Calculated properties

Crystal & Case & Method & Remark & Result \\
\hline
a free-standing (001) film of 6 cation layers cut from antipolar orthorhombic (Pbca) HfO2 & indexed on a 10.0 × 5.2 × 5.0 Å cell, with 5 H2O taken up on each face per 52 Å² cell & LDA on r2SCAN+rVV10 geometries & the same calculation in r2SCAN+rVV10 missed its lab check & E$_{surf}$ (mean of both faces, relative to the crystal and free H2O at 0 K) -0.64 J m⁻²; adsorption energy per H$_{2}$O relative to the bare film (negative if favorable) -1.726 eV \\
unsupported 4-cation-layer ZrO$_{2}$ (110) slab cleaved from the tetragonal P42/nmc phase & hkl relative to a 3.6 Å × 3.6 Å × 5.2 Å cell, unpassivated, symmetry enforced & r2SCAN on r2SCAN+rVV10 geometries & not checked against measurements; keeps its phase only while its symmetry is held & E$_{surf}$ (mean of both faces) 2.10 J m⁻²; energy with respect to the bulk monoclinic (P21/c) phase 945.9 meV per cation; absolute vacuum-level difference between the two surfaces 0.00 eV \\